First-principles data

potassium tin tribromide (KSnBr$_3$) (space group R3c) / DD-RSH-CAM with spin-orbit coupling / computed lowest direct band-to-band transition energy minus band gap in DD-RSH-CAM 0.01 eV
Li2Mg3Te4 (space group P-43m) / DD-RSH-CAM with spin-orbit coupling / computed lowest direct band-to-band transition energy minus band gap in DD-RSH-CAM 0.00 eV